At the r²SCAN level, CeLi2P2 (P-3m1) (temp. 600 K) shows an upper cut-off frequency enclosing 50% of the integrated spectral thermal conductivity κ(ω) of 57 cm⁻¹ and an upper cut-off frequency enclosing 90% of the integrated spectral thermal conductivity κ(ω) of 186 cm⁻¹.

At the r²SCAN level, GaInAg2O4 (P-3m1) (temp. 600 K) shows an upper cut-off frequency enclosing 50% of the integrated spectral thermal conductivity κ(ω) of 77 cm⁻¹ and an upper cut-off frequency enclosing 90% of the integrated spectral thermal conductivity κ(ω) of 207 cm⁻¹.

At the r²SCAN+rVV10 level, MoW7Se16 (P-6m2) (temp. 600 K) shows an upper cut-off frequency enclosing 50% of the integrated spectral thermal conductivity κ(ω) of 60 cm⁻¹ and an upper cut-off frequency enclosing 90% of the integrated spectral thermal conductivity κ(ω) of 104 cm⁻¹.

According to r²SCAN, YRaLiS3 (Cmcm) (temp. 600 K) has an upper cut-off frequency enclosing 50% of the integrated spectral thermal conductivity κ(ω) of 52 cm⁻¹ and an upper cut-off frequency enclosing 90% of the integrated spectral thermal conductivity κ(ω) of 163 cm⁻¹.

At the r²SCAN level, Sn3FeCu2S8 (R-3m) (temp. 300 K) shows an upper cut-off frequency enclosing 50% of the integrated spectral thermal conductivity κ(ω) of 39 cm⁻¹ and an upper cut-off frequency enclosing 90% of the integrated spectral thermal conductivity κ(ω) of 107 cm⁻¹.

According to r²SCAN, RhYbSr3O6 (R-3c) (temp. 600 K) has an upper cut-off frequency enclosing 50% of the integrated spectral thermal conductivity κ(ω) of 64 cm⁻¹ and an upper cut-off frequency enclosing 90% of the integrated spectral thermal conductivity κ(ω) of 168 cm⁻¹.

According to r²SCAN, GaPdLiF6 (P-31c) (temp. 300 K) has an upper cut-off frequency enclosing 50% of the integrated spectral thermal conductivity κ(ω) of 59 cm⁻¹ and an upper cut-off frequency enclosing 90% of the integrated spectral thermal conductivity κ(ω) of 123 cm⁻¹.

At the r²SCAN+rVV10 level, ZnInGaTe4 (I-4) (at 300 K) shows an upper cut-off frequency enclosing 50% of the integrated spectral thermal conductivity κ(ω) of 31 cm⁻¹ and an upper cut-off frequency enclosing 90% of the integrated spectral thermal conductivity κ(ω) of 62 cm⁻¹.

According to r²SCAN+rVV10, Cu3TaTe3S (R3m) (at 600 K) has an upper cut-off frequency enclosing 50% of the integrated spectral thermal conductivity κ(ω) of 34 cm⁻¹ and an upper cut-off frequency enclosing 90% of the integrated spectral thermal conductivity κ(ω) of 56 cm⁻¹.

According to r²SCAN, AlB2-type vanadium diboride (P6/mmm) (temp. 600 K) has an upper cut-off frequency enclosing 50% of the integrated spectral thermal conductivity κ(ω) of 159 cm⁻¹ and an upper cut-off frequency enclosing 90% of the integrated spectral thermal conductivity κ(ω) of 549 cm⁻¹.

According to r²SCAN+rVV10, GaScBa2S5 (Cmc21) (temp. 600 K) has an upper cut-off frequency enclosing 50% of the integrated spectral thermal conductivity κ(ω) of 42 cm⁻¹ and an upper cut-off frequency enclosing 90% of the integrated spectral thermal conductivity κ(ω) of 138 cm⁻¹.

According to r²SCAN+U, La2MnO6 (C2/c) (at 300 K) has an upper cut-off frequency enclosing 50% of the integrated spectral thermal conductivity κ(ω) of 57 cm⁻¹ and an upper cut-off frequency enclosing 90% of the integrated spectral thermal conductivity κ(ω) of 258 cm⁻¹.